First-principles data

* Co3CrTa2 (space group R-3m, No. 166), Fe-on-Co substitution (FeCo), 1 out of 12: HISS density of electronic states g(E) within roughly 0.4 eV on either side of the Fermi level 0.454 states/eV per atom
* Co2HfB2 (space group I4/mmm, No. 139), F-on-B substitution (FB), 1 out of 10: DFT (PBEsol) density of electronic states g(E) within roughly 0.4 eV on either side of the Fermi level 0.607 states/eV per atom
* InZnPt2Sr (space group I-4m2, No. 119), neutral Pt vacancy (VPt), 25 atoms per supercell: DFT (PBEsol) density of electronic states g(E) within roughly 0.4 eV on either side of the Fermi level 0.445 states/eV per atom
* niobium digermanide (NbGe2) (space group P3212, No. 153), Zn-on-Ge substitution (ZnGe), 1 out of 18: DFT (r2SCAN) density of electronic states g(E) within roughly 0.4 eV on either side of the Fermi level 0.320 states/eV per atom